DFT results

Ba$_6$IrPd$_2$Au in #146
functional: r²SCAN
electronic density of states N(E$_F$) with SO coupling: 0.59 per eV per atom

Ti2Te2S in P21/m
functional: r²SCAN
electronic density of states N(E$_F$) with SO coupling: 0.42 per eV per atom

RhSbTe in #14
functional: r²SCAN
electronic density of states N(E$_F$) with SO coupling: 0.10 per eV per atom

Au$_4$Zn$_3$ in #229
functional: r²SCAN
electronic density of states N(E$_F$) with SO coupling: 0.30 per eV per atom

MgW$_4$Ir$_5$ in #123
functional: r²SCAN
electronic density of states N(E$_F$) with SO coupling: 0.46 per eV per atom
atomization energy per atom with SOC: 6.71 eV atom⁻¹

Cu$_2$MgAlTe$_4$ in #121
functional: r²SCAN+rVV10
electronic density of states N(E$_F$) with SO coupling: 0.54 per eV per atom

CuAuZn$_2$ in #139
functional: r²SCAN
electronic density of states N(E$_F$) with SO coupling: 0.25 per eV per atom

Li$_3$Ni$_3$Sn$_2$ in #160
functional: r²SCAN
electronic density of states N(E$_F$) with SO coupling: 0.42 per eV per atom